Simulation summary

Formula & Space group & Case & Theory & Remark & Result \\
\hline
TaTiNbAu & P4mm, tetragonal & - & M06-SX & - & average DOS within approximately ±0.2 eV of the Fermi level 0.554 states/eV per atom; mean Fermi speed 5.587 10⁵ m/s \\
BaRu2S4O2 & C2, monoclinic & - & DFT (PBEsol) & - & average DOS within approximately ±0.2 eV of the Fermi level 0.268 states/eV per atom; isotropic shear modulus μ (Hill approximation) 15.94 GPa; E_Hill 43.67 GPa; VRH Poisson's ratio 0.370; polycrystalline longitudinal elastic wave velocity v_l 4.065 km/s; polycrystalline transverse sound velocity 1.847 km/s \\
Ti3Ir2Pt & P4/mmm, tetragonal & (001) in-plane biaxial strain of -2.4% & HSE06 hybrid DFT & - & average DOS within approximately ±0.2 eV of the Fermi level 0.596 states/eV per atom; E(ε) − E(0) 22.92 meV/atom; average in-plane normal stress (+ tensile, − compressive) -10.64 GPa \\
Mn2FeSi & F-43m & - & DFT (PBEsol) & not the ground state; doubtful & average DOS within approximately ±0.2 eV of the Fermi level 0.379 states/eV per atom; mean Fermi speed 1.560 10⁵ m/s; spin polarization around the Fermi energy 59.51 %; isotropic shear modulus μ (Hill approximation) 145.5 GPa; E_Hill 366.9 GPa; C11 391.9 GPa \\
AuCu2Zn & I-4m2 & - & r2SCAN meta-GGA & - & average DOS within approximately ±0.2 eV of the Fermi level 0.279 states/eV per atom; mean Fermi speed 11.73 10⁵ m/s; intraband plasma frequency ω_p (isotropic average) 8.753 eV; unscreened plasma energy in the basal plane 8.464 eV; c-axis unscreened plasma energy 9.306 eV; ρ × λ (directional average) 7.786 10⁻¹⁶ Ω m² \\
WNb & P42/mmc & - & SCAN+rVV10 & - & average DOS within approximately ±0.2 eV of the Fermi level 0.882 states/eV per atom \\
Ti2S2SeTe & P3m1, trigonal & - & r2SCAN+rVV10 & - & average DOS within approximately ±0.2 eV of the Fermi level 0.379 states/eV per atom \\
WTi2VC4 & Pmm2, orthorhombic & - & HSE06 hybrid DFT & - & average DOS within approximately ±0.2 eV of the Fermi level 0.512 states/eV per atom \\
HfZrMoIr & P4mm, tetragonal & - & vdW-DF2 & - & average DOS within approximately ±0.2 eV of the Fermi level 0.888 states/eV per atom; mean Fermi speed 3.114 10⁵ m/s \\
Sc2NbAlC & P4/mmm, tetragonal & with the lattice vectors of Sc2ZrAlC & DFT-LDA & - & average DOS within approximately ±0.2 eV of the Fermi level 0.552 states/eV per atom \\
BaCuGe2 & R-3m, rhombohedral & with the lattice vectors of BaPdGe2 & HSE06 hybrid DFT & doubtful: the average over energy may be far from the value at the Fermi level itself, and can even change the other way & average DOS within approximately ±0.2 eV of the Fermi level 0.416 states/eV per atom \\
Sc2Ni2GeSi & P-6m2, hexagonal & - & r2SCAN meta-GGA & doubtful & average DOS within approximately ±0.2 eV of the Fermi level 0.444 states/eV per atom \\
Pd3In & P63/mmc, hexagonal & - & MS-PBEl & - & average DOS within approximately ±0.2 eV of the Fermi level 0.867 states/eV per atom \\
2H-TaS2 & - & under uniaxial strain of +1.5% in the [1-100] direction & rev-vdW-DF2 & - & average DOS within approximately ±0.2 eV of the Fermi level 0.799 states/eV per atom; E(ε) − E(0) 2.419 meV/atom; stress along the uniaxial loading direction (positive for tension) 2.688 GPa \\
LaY2In3 & P4/mmm, tetragonal & - & WC & - & average DOS within approximately ±0.2 eV of the Fermi level 0.544 states/eV per atom \\
PdSe2F & C2221 & - & DFT-LDA & - & average DOS within approximately ±0.2 eV of the Fermi level 0.530 states/eV per atom \\